Calculated properties

Q: What does r2SCAN with HSE06 band edges give for a silver vacancy in tetragonal Ag2CuPS4 in I-4 (on the 2c site with fractional coordinates (0, 0.5, 0.25))?
A: The transition level above valence band (0/-1) is 0.13 eV and the transition level below conduction band (0/-1) is 2.21 eV.

Task: estimate the HSE result for an oxygen self-interstitial in rhombohedral ordered In1.5Al0.5O3 in R-3 (remark: further charges may be stable).
Answer: transition level above valence band (+1/0) 0.85 eV, transition level below conduction band (+1/0) 2.49 eV, transition level above valence band (0/-2) 3.10 eV and transition level below conduction band (0/-2) 0.24 eV